[optB88-vdW] ZrNb2C3 (zirconium niobium carbide) (Immm), (010)-oriented surface, 4.5 Å thick: average DOS within approximately ±0.2 eV of the Fermi level = 0.424 states/eV per atom
[HSEsol] Ag3Cu intermetallic (P-6m2), (11-20)-oriented surface, 7.0 Å thick (remark: doubtful: the cells may differ in a second way, such as a distortion that only some of them made, so their differences needn't come from the stated change): average DOS within approximately ±0.2 eV of the Fermi level = 0.248 states/eV per atom
[r²SCAN] C49 TiSi2 (Cmcm): average DOS within approximately ±0.2 eV of the Fermi level = 0.245 states/eV per atom
[LDA] MgIn2P2 (magnesium indium phosphide) (P63/mmc), (10-10)-oriented surface, 10.2 Å thick: average DOS within approximately ±0.2 eV of the Fermi level = 0.620 states/eV per atom
[GGA-PBEsol] CrP4 (chromium phosphide) (C2/c), (001)-oriented surface, 5.3 Å thick: average DOS within approximately ±0.2 eV of the Fermi level = 0.588 states/eV per atom
[GGA-PBEsol] Co5Al intermetallic (P-62m): average DOS within approximately ±0.2 eV of the Fermi level = 1.250 states/eV per atom, spin polarization around the Fermi energy = -62.60 %, G_VRH = 85.03 GPa, polycrystalline Young's modulus (Hill) = 225.1 GPa, elastic stiffness constant C11 = 336.1 GPa, elastic stiffness constant C12 = 187.8 GPa
[HSE] Y3BiTe2 (C2/m), (010) surface, 13.0 Å film: average DOS within approximately ±0.2 eV of the Fermi level = 0.543 states/eV per atom
[SOGGA] Y4PdCu2Zn intermetallic (R-3m): average DOS within approximately ±0.2 eV of the Fermi level = 0.623 states/eV per atom
[LDA] RuPt intermetallic (P-6m2), (11-20)-oriented surface, 4.1 Å thick: average DOS within approximately ±0.2 eV of the Fermi level = 1.823 states/eV per atom
[OFR2] Ru5Pt4 intermetallic (I4/mmm), (110)-oriented surface, 11.5 Å thick: average DOS within approximately ±0.2 eV of the Fermi level = 1.035 states/eV per atom
[HSE] C2PSV4 (P-6m2), (11-20)-oriented surface, 6.1 Å thick: average DOS within approximately ±0.2 eV of the Fermi level = 0.594 states/eV per atom
[HSE] CrIr5, (10-10) film, about 12 Å thick ({11-20} on the underlying hexagonal axes): average DOS within approximately ±0.2 eV of the Fermi level = 0.869 states/eV per atom
[GGA-PBEsol] MoRh2Al intermetallic (P4/mmm), (110)-oriented surface, 9.9 Å thick: average DOS within approximately ±0.2 eV of the Fermi level = 0.774 states/eV per atom
[r²SCAN] Ta7Mo (I4/mmm), (100) surface, 6.9 Å film (remark: doubtful): average DOS within approximately ±0.2 eV of the Fermi level = 1.138 states/eV per atom
[r2SCAN+rVV10] Ti2TaCo3 (P4/mmm): average DOS within approximately ±0.2 eV of the Fermi level = 0.868 states/eV per atom
[SCAN+rVV10] Ag4Cu3 intermetallic (C2/m), (001)-oriented surface, 22.6 Å thick: average DOS within approximately ±0.2 eV of the Fermi level = 0.291 states/eV per atom
[HSE] PdAu2Sn4 intermetallic (C2/m), (110)-oriented surface, 3.9 Å thick (remark: doubtful): average DOS within approximately ±0.2 eV of the Fermi level = 0.453 states/eV per atom
[HSE] Hf2Ni (I4/mcm): average DOS within approximately ±0.2 eV of the Fermi level = 0.487 states/eV per atom
[LDA] VCoAs (vanadium cobalt arsenide) (Pnma), (001)-oriented surface, 3.4 Å thick: average DOS within approximately ±0.2 eV of the Fermi level = 1.311 states/eV per atom, highest spin magnetic moment among all atomic sites = 0.001 μ_B
[mBEEF] Ru2BiO6 (ruthenium bismuth oxide) (P-31m), (11-20)-oriented surface, 10.4 Å thick: average DOS within approximately ±0.2 eV of the Fermi level = 0.716 states/eV per atom
[WC] Y3Zn2Ga intermetallic, slab cut parallel to the (110) plane, ca. 8 Å thick, outermost gallium exchanged for tin: average DOS within approximately ±0.2 eV of the Fermi level = 0.810 states/eV per atom
[r²SCAN] MgPt5Ag2 (I4/mmm): average DOS within approximately ±0.2 eV of the Fermi level = 0.728 states/eV per atom
[GGA-PBEsol] Mn3Fe2Co2 intermetallic (R-3m), (11-20)-oriented surface, 4.8 Å thick (remark: doubtful): average DOS within approximately ±0.2 eV of the Fermi level = 1.657 states/eV per atom
[r²SCAN] BaCoSi (barium cobalt silicide) (P4/nmm), (100)-oriented surface, 5.8 Å thick: average DOS within approximately ±0.2 eV of the Fermi level = 0.601 states/eV per atom, highest spin magnetic moment among all atomic sites = 0.000 μ_B, spin polarization around the Fermi energy = 9.64 %
[HSE] Ti2Rh3Cu intermetallic (P-3m1), (10-10)-oriented surface, 3.7 Å thick: average DOS within approximately ±0.2 eV of the Fermi level = 0.653 states/eV per atom
[HSE] C2GeInSc4 (P-6m2): average DOS within approximately ±0.2 eV of the Fermi level = 0.201 states/eV per atom
[AM05] NiAu4Zn3 (P4/mmm): average DOS within approximately ±0.2 eV of the Fermi level = 0.386 states/eV per atom
[GGA-PBEsol] IrRh2Pt intermetallic (R-3m), (11-20)-oriented surface, 5.4 Å thick: average DOS within approximately ±0.2 eV of the Fermi level = 1.940 states/eV per atom
[HSEsol] Au3In4Sn2 (I-4m2) (remark: doubtful): average DOS within approximately ±0.2 eV of the Fermi level = 0.282 states/eV per atom
[GGA-PBEsol] V2Co2Au intermetallic (P4/mbm), (100)-oriented surface, 6.8 Å thick (remark: doubtful: the cells may be in different spin or electronic states, so their differences needn't come from the stated change): average DOS within approximately ±0.2 eV of the Fermi level = 1.182 states/eV per atom
[r²SCAN] Sr4Mg3Ag intermetallic (P4/mmm), (110)-oriented surface, 8.6 Å thick: average DOS within approximately ±0.2 eV of the Fermi level = 0.899 states/eV per atom
[HISS] As2C2HfTa3 (P3m1), (11-20)-oriented surface, 5.0 Å thick: average DOS within approximately ±0.2 eV of the Fermi level = 0.397 states/eV per atom